{"compound": "borophosphosilicate glass (Si28B6P4O75, B:P:Si = 3:2:14)", "system": "reaction B-O + HBr → B-Br + H-O of one molecule with one B-O bond, single site chosen for a low-energy product: bond length 1.35 Å, B under attack bound to 3 O, departing O bound to 1 B and 1 Si with a bond angle of 134°", "method": "PBE0-D3(BJ) on r2SCAN+rVV10 geometries", "remark": "barely checked against measurements; the glass is a bond-switching model; probably about 0.2 eV too low, to judge by coupled cluster on molecules; the attacked bond doesn't fully break", "transition-state energy relative to the gas-phase molecule and pristine glass [eV]": 0.81, "activation energy relative to the molecule's lowest-energy state next to the bond [eV]": 0.66}
{"compound": "amorphous Ga-Zn-O with Ga:Zn = 1:1", "system": "12 O atoms (those within 4 Å of the defect) at an O vacancy holding one H (charge +1; as H on metal; the missing O was bonded to 1 Ga and 3 Zn; nearest metals Zn at 1.7 Å, Zn at 2.0 Å, Ga at 2.1 Å, Zn at 2.9 Å and Ga at 3.4 Å)", "method": "DFT-r2SCAN", "remark": "not checked against measurements; a learned potential made the glass; without the cell's charged background, about 0.2 eV higher per unit of positive charge", "average defect-induced change in the initial-state O 1s binding energy of the same atoms [eV]": 0.13}
{"compound": "amorphous In-Ga-O with In:Ga = 2:1", "system": "In atom (bonded to 5 O; to 6 O without the defect; 2.24 Å from the defect) at an O vacancy (charge 0; the missing O was bonded to 3 In; nearest metals In at 1.7 Å, In at 2.0 Å, In at 2.2 Å, In at 3.2 Å and In at 3.3 Å)", "method": "LAK on r2SCAN geometries", "remark": "such values missed their lab check, which had only other elements; a learned potential made the glass; the sign means little, as η is near 1", "¹¹⁵In NMR quadrupolar coupling parameter C_Q [MHz]": -222}
{"compound": "Se-doped AlAs (F-43m, 6.25% of As sites substituted, 1.4×10²¹ cm⁻³)", "system": "periodic dopants in charge state q = 0, undoped lattice parameters from r2SCAN", "method": "DFT-r2SCAN", "remark": "the same calculation in HSE06 missed its lab check", "spin-orbit-induced relative change in m*_opt of the undoped host at equivalent rigid-band electron doping [%]": 0.0}
{"compound": "amorphous 5:1:6 indium-gallium-zinc oxide", "system": "O atom (bonded to 3 In and 1 Zn; 3.48 Å from the defect) at interstitial H (charge -1; as a hydroxyl; nearest metals Zn at 2.6 Å, In at 2.7 Å, Ga at 2.8 Å, In at 2.9 Å and In at 2.9 Å)", "method": "LAK on r2SCAN geometries", "remark": "such values missed their lab check; a learned potential made the glass; it may ionize in a larger cell; metals trap two of the electrons, and in HSE06 such forms are almost never as stable as charge +1; the sign means little, as η is near 1", "nuclear quadrupole coupling constant C_Q of ¹⁷O [MHz]": -1.82}
{"compound": "amorphous In-Ga-Zn oxide (In:Ga:Zn = 1:4:1)", "system": "O atom (bonded to 1 In and 2 Ga; 3.22 Å from the defect) at an O vacancy (charge 0; the missing O was bonded to 3 In and 1 Ga; nearest metals Ga at 1.6 Å, In at 1.8 Å, In at 2.6 Å, In at 2.7 Å and Ga at 3.2 Å)", "method": "DFT-r2SCAN", "remark": "not checked against measurements; a learned potential made the glass; with the core hole its sign may differ", "initial-state chemical shift of the O 1s binding energy from its mean in the defect-free film [eV]": -0.10, "defect-induced initial-state shift in the O 1s binding energy of the same atom [eV]": 0.13}
{"compound": "Al2MgO4 spinel", "space_group": "Fd-3m, no. 227", "system": "Bi_Mg defect", "method": "DD-RSH-CAM", "minimum stable charge state [e]": -1}
{"compound": "amorphous HfO2 with 6.7 OH per nm²", "system": "Cl atom (in Cl2Hf; bonded to Hf, and to Hf of the surface) of the adsorbed product of the step O-H* + O-HfCl3* → (O)2HfCl2* + HCl (earlier: HfCl4 binds at O-H and loses Cl as HCl), coverage 0.84 per nm²", "method": "r2SCAN ΔSCF on r2SCAN+rVV10 geometries", "remark": "not checked against measurements; one small patch, and a learned potential made the glass; the product may have lower forms", "Cl 2p3/2 core-electron binding energy shift (ΔCEBE) relative to Cl bound to Hf in an isolated HfCl4 molecule [eV]": -2.98, "initial-state contribution to the Cl 2p3/2 core-level shift relative to Cl bonded to Hf in gas-phase HfCl4 [eV]": -1.81, "Cl 2p3/2 core-level shift minus its initial-state part, relative to Cl bonded to Hf in gas-phase HfCl4 [eV]": -1.17}